Computed values

Formula  Space group  Case  Functional  Remark  Result
alpha-quartz GeO2  P3121  W on Ge's site  HSE06 hybrid DFT  a further charge may be stable  highest stable charge q 2 e; lowest value of q among the stable charge states 0.00 e
amorphous In-Ga-Zn oxide (In:Ga:Zn = 10:1:1)  -  O atom (bonded to 3 In and 1 Ga; 3.96 Å from the defect) at interstitial H (charge +1; as a hydroxyl; nearest metals Zn at 2.4 Å, In at 2.6 Å, Ga at 2.6 Å, In at 2.7 Å and In at 2.8 Å)  r2SCAN meta-GGA  not checked against measurements; a learned potential made the glass; without the cell's charged background, about 0.2 eV higher per unit of positive charge; with the core hole its sign may differ  initial-state contribution to the O 1s binding energy shift from the average over O atoms in the defect-free film 0.31 eV; initial-state O 1s core-level shift (CLS) from the same atom's binding energy in the pristine structure 0.24 eV
Si(CH3)3–OH + HF·H3O⁺ (aqueous Si–O cleavage, low-k OSG cluster model)  -  microsolvated by 3 additional H2O, c(preassociated etchant) = 1 mol/L, direct path without an adduct  PBE0-D3(BJ)/SMD//B3LYP-D4  this method missed its lab check  ΔG(separated reactants → reactant complex) at 25 °C 18.4 kJ mol⁻¹; free energy of activation for Si–F bond formation with Si–O bond cleavage and 3 hydrogen transfers at 25 °C, measured from the isolated reactants 61.5 kJ mol⁻¹; G(product complex) − G(separated reactants) at 25 °C -9.4 kJ mol⁻¹
gas-phase reaction SeH(OH) → Se + H2O  -  -  r²SCAN-D4//PBE0-D3(BJ)  not checked against measurements; the products need a change of spin  one-step enthalpic barrier at 298 K 167.2 kJ mol⁻¹
HfB2  #191  hafnium vacancy hopping, self-diffusion, rich conditions limited only by precipitation of the pure elements or spontaneous vacancies, not by secondary compounds  RPBE on r²SCAN geometries  the same calculation in r2SCAN missed its lab check; may not be converged with the cell's size; diffusion in real samples may be far faster  diffusion activation energy at the equilibrium vacancy concentration under Hf-rich conditions 10.70 eV; diffusion activation energy at the equilibrium vacancy concentration under B-rich conditions 7.77 eV
AlN(0001), with NH2 on three in four of the top Al atoms and NH3 on the rest  -  reaction N-H* + Hf(MeCp)2Me2 → N-Hf(MeCp)2Me* + CH4 (with that N pulled off the surface in the product's settled form, so that the unit has no bond to the surface; Hf(MeCp)2Me2 = dimethylbis(methylcyclopentadienyl)hafnium), 1.00 nm² cell, gas at 10 Pa  transition-state theory on r²SCAN+rVV10  this method missed its lab check on sticking probabilities; a product has no bond to the surface, and might desorb; the polar slab has an unscreened field; the saddle covers only part of the step  log10(k_−1/s⁻¹) for the reverse step at 250 °C -3.7
β-phase Si3N4 (0001) surface functionalized with NH2 at 6.0 groups/nm² and NH at 6.0 groups/nm²  -  etch step (*N)SiF3 + H2(g) → *NH + SiHF3(g) (H2 breaking the last Si-N back bond; once the site has reacted with 2 HF; the site also has a dative bond), 1.50 nm² slab model  transition-state theory on HSE06-D3(BJ)//r²SCAN+rVV10  r2SCAN+rVV10 missed its lab check on barriers; the reference surface relaxed to a lower form  log₁₀ of the barrier-crossing rate (s⁻¹ per free site) from the gas phase at 25 °C and 1 Torr -28.1; log₁₀ of the barrier-crossing rate (s⁻¹ per free site) from the gas phase at 250 °C and 1 Torr -14.6; log₁₀ of the barrier-crossing rate (s⁻¹ per free site) from the gas phase at 600 °C and 1 Torr -7.4
an isolated pair of neutral Mo and Bi atoms  -  lowest electronic state found, relative to the separate atoms  scalar-relativistic MP2  not checked against measurements  interaction energy at a separation of 0.5 Å 3990.4 eV; interaction energy at a separation of 0.6 Å 2217.6 eV; interaction energy at a separation of 0.7 Å 1296.1 eV; interaction energy at a separation of 0.8 Å 772.3 eV; interaction energy at a separation of 0.9 Å 475.0 eV; interaction energy at a separation of 1 Å 303.1 eV
organosilicate glass (SiCOH) with one methyl group to three Si (modelled as Si30C10O55H30)  -  one He atom, at one cell's bottleneck, centred 2.08 Å from the nearest atom of the undisturbed glass, closest contact He to H 2.19 Å  r²SCAN on r²SCAN+rVV10 geometries  not checked against measurements; the glass is a bond-switching model  ETS − E_gas for permeation (TS: highest point of the easiest path through the glass, gas: free-gas reference state) 0.06 eV; activation energy for diffusion, from the most stable site to the top of the easiest path through the glass 0.07 eV
an intermediate of the gas-phase ligand exchange WCl5 + AlH3 → WHCl4 + AlH2Cl  -  doublet, with both the old and the new bonds, off the path  ωB97X-V  -  scissile W–Cl bond distance 2.54 Å; W-Cl Mayer bond order (bond broken by the reaction) 0.51; scissile Al–H bond distance 1.78 Å; Al-H Mayer bond order (bond broken by the reaction) 0.36; W-H internuclear distance for the bond formed in going from reactants to products 1.85 Å; Mayer bond order for the tungsten–hydrogen bond established in the course of the reaction 0.54
elementary step CH3C(C)CCH3* + * → CH3C(C)CCH2* + H* on Ru(0001)  -  -  harmonic transition-state theory on rev-vdW-DF2  this method missed its lab check on barriers  200 °C forward rate constant, log10(k/s⁻¹) 10.5; 300 °C forward rate constant, log10(k/s⁻¹) 10.9; 400 °C forward rate constant, log10(k/s⁻¹) 11.2; log10 of the reverse rate constant in s⁻¹ at 300 °C, per site at unit coverages 7.4
a-HfO2 slab with 6.7 surface OH per nm²  -  reaction MoO2Cl2 → MoO2Cl* + Cl*, slab cell with a surface area of 1.19 nm²  rev-vdW-DF2//r²SCAN+rVV10  r2SCAN+rVV10 missed its lab check on barriers; a higher saddle may lie on the way; one patch of a glass that a learned potential made; other bonds change too; the saddle may be that of another motion  reaction barrier from the adsorbed state 0.16 eV; transition-state energy relative to the separated reactants -1.35 eV